Calculated properties

CaCuMnTe3 [P21/m]; r²SCAN+rVV10; rms displacement along one axis at 298 K (Ca): 0.137 Å; rms displacement along one axis at 298 K (Cu): 0.132 Å; rms displacement along one axis at 298 K (Mn): 0.128 Å; rms displacement along one axis at 298 K (Te): 0.118 Å
hexagonal CmCl3 [No. 176]; r2SCAN meta-GGA; rms displacement along one axis at 298 K (Cm): 0.097 Å; rms displacement along one axis at 298 K (Cl): 0.108 Å
monoclinic Ti2WO6 [No. 12]; r²SCAN+U; rms displacement along one axis at 298 K (Ti): 0.077 Å; rms displacement along one axis at 298 K (W): 0.051 Å; rms displacement along one axis at 298 K (O): 0.068 Å
orthorhombic BaMn2O3 [No. 71]; r²SCAN+U; rms displacement along one axis at 298 K (Ba): 0.088 Å; rms displacement along one axis at 298 K (Mn): 0.080 Å; rms displacement along one axis at 298 K (O): 0.091 Å
KNa2YSi6O15 [Imma]; r2SCAN meta-GGA; rms displacement along one axis at 298 K (K): 0.168 Å; rms displacement along one axis at 298 K (Na): 0.116 Å; rms displacement along one axis at 298 K (Y): 0.071 Å; rms displacement along one axis at 298 K (Si): 0.078 Å; rms displacement along one axis at 298 K (O): 0.103 Å
YbCdPb [P-62m]; r2SCAN meta-GGA; rms displacement along one axis at 298 K (Yb): 0.119 Å; rms displacement along one axis at 298 K (Cd): 0.136 Å; rms displacement along one axis at 298 K (Pb): 0.114 Å
Ba2Ni3O8 [C2/m]; r²SCAN+U; rms displacement along one axis at 298 K (Ba): 0.085 Å; rms displacement along one axis at 298 K (Ni): 0.067 Å; rms displacement along one axis at 298 K (O): 0.087 Å
tetragonal KCu4S3 [No. 123]; r2SCAN meta-GGA; rms displacement along one axis at 298 K (K): 0.141 Å; rms displacement along one axis at 298 K (Cu): 0.150 Å; rms displacement along one axis at 298 K (S): 0.109 Å
rhombohedral MgNiCo3O8 [No. 166]; r²SCAN+U; rms displacement along one axis at 298 K (Mg): 0.078 Å; rms displacement along one axis at 298 K (Ni): 0.068 Å; rms displacement along one axis at 298 K (Co): 0.059 Å; rms displacement along one axis at 298 K (O): 0.074 Å
HfNiGe [F-43m]; r2SCAN meta-GGA; rms displacement along one axis at 298 K (Hf): 0.059 Å; rms displacement along one axis at 298 K (Ni): 0.063 Å; rms displacement along one axis at 298 K (Ge): 0.063 Å
trigonal K2MgRuH6 [No. 164]; r2SCAN meta-GGA; rms displacement along one axis at 298 K (K): 0.152 Å; rms displacement along one axis at 298 K (Mg): 0.120 Å; rms displacement along one axis at 298 K (Ru): 0.104 Å; rms displacement along one axis at 298 K (H): 0.183 Å
tetragonal CaGe3 [No. 139]; r2SCAN meta-GGA; rms displacement along one axis at 298 K (Ca): 0.107 Å; rms displacement along one axis at 298 K (Ge): 0.109 Å
orthorhombic SrDy2S4 [No. 62]; r2SCAN meta-GGA; rms displacement along one axis at 298 K (Sr): 0.101 Å; rms displacement along one axis at 298 K (Dy): 0.085 Å; rms displacement along one axis at 298 K (S): 0.091 Å
cubic Ba3Ta4O12 [No. 229]; r2SCAN meta-GGA; rms displacement along one axis at 298 K (Ba): 0.069 Å; rms displacement along one axis at 298 K (Ta): 0.050 Å; rms displacement along one axis at 298 K (O): 0.073 Å
triclinic ordered CaZr0.5Ti0.5GeO5 [No. 2]; r2SCAN meta-GGA; rms displacement along one axis at 298 K (Ca): 0.102 Å; rms displacement along one axis at 298 K (Zr): 0.068 Å; rms displacement along one axis at 298 K (Ti): 0.069 Å; rms displacement along one axis at 298 K (Ge): 0.066 Å; rms displacement along one axis at 298 K (O): 0.087 Å
monoclinic Sn3WO6 [No. 15]; r²SCAN+rVV10; rms displacement along one axis at 298 K (Sn): 0.114 Å; rms displacement along one axis at 298 K (W): 0.087 Å; rms displacement along one axis at 298 K (O): 0.119 Å
tetragonal Cu4TiSe4 [No. 121]; r2SCAN meta-GGA; rms displacement along one axis at 298 K (Cu): 0.118 Å; rms displacement along one axis at 298 K (Ti): 0.077 Å; rms displacement along one axis at 298 K (Se): 0.096 Å
rhombohedral KBe2(BO3)F2 [No. 155]; r2SCAN meta-GGA; rms displacement along one axis at 298 K (K): 0.144 Å; rms displacement along one axis at 298 K (Be): 0.097 Å; rms displacement along one axis at 298 K (B): 0.092 Å; rms displacement along one axis at 298 K (O): 0.110 Å; rms displacement along one axis at 298 K (F): 0.142 Å
rock-salt LaAs [No. 225]; r²SCAN+rVV10; rms displacement along one axis at 298 K (La): 0.078 Å; rms displacement along one axis at 298 K (As): 0.084 Å
cubic Hf6Ni16Si7 [No. 225]; r2SCAN meta-GGA; rms displacement along one axis at 298 K (Hf): 0.059 Å; rms displacement along one axis at 298 K (Ni): 0.064 Å; rms displacement along one axis at 298 K (Si): 0.064 Å
monoclinic KLaP2S6 [No. 14]; r2SCAN meta-GGA; rms displacement along one axis at 298 K (K): 0.160 Å; rms displacement along one axis at 298 K (La): 0.107 Å; rms displacement along one axis at 298 K (P): 0.104 Å; rms displacement along one axis at 298 K (S): 0.123 Å
Sr3ScCrO6 [R-3c]; r²SCAN+U; rms displacement along one axis at 298 K (Sr): 0.072 Å; rms displacement along one axis at 298 K (Sc): 0.062 Å; rms displacement along one axis at 298 K (Cr): 0.058 Å; rms displacement along one axis at 298 K (O): 0.078 Å
tetragonal Cu2InBSe4 [No. 82]; r2SCAN meta-GGA; rms displacement along one axis at 298 K (Cu): 0.126 Å; rms displacement along one axis at 298 K (In): 0.101 Å; rms displacement along one axis at 298 K (B): 0.092 Å; rms displacement along one axis at 298 K (Se): 0.091 Å
orthorhombic Ta2Sb2S7 [No. 44]; r²SCAN+rVV10; rms displacement along one axis at 298 K (Ta): 0.087 Å; rms displacement along one axis at 298 K (Sb): 0.119 Å; rms displacement along one axis at 298 K (S): 0.099 Å